CuGa2AsTe2 (I-4m2), (001) surface plane | r2SCAN+rVV10 | surface energy 0.5 J/m2
HoRh4Si2 (Pnma), (411) surface plane | DFT (r2SCAN) | surface energy 1.9 J/m2
YCuTeSe (P2_1/c), (100) surface plane | r2SCAN+rVV10 | surface energy 0.7 J/m2
Pb6O(BO3)3Br (Pbcm), (110) surface plane | r2SCAN+rVV10 | surface energy 0.4 J/m2